At the rev-vdW-DF2 level, the band of the antisymmetric deformation of CH3 bonded to Al (mixed with the antisymmetric deformation of CH3 bonded to Al and Rh; 3 modes per cell) at the reacting site after the step AlMe3 → AlMe2* + Me* on bare Rh(111) surface (1.0 nm² per periodic cell) (remark: such values missed their lab check in r2SCAN+rVV10; the product may have lower forms) shows an intensity-weighted ⟨ν̃_harm⟩ of 1390 1/cm.